{"compound": "Ag4SbS4", "space_group": "#63", "method": "DFT-r2SCAN", "cell volume per atom [Å³/atom]": 23.0}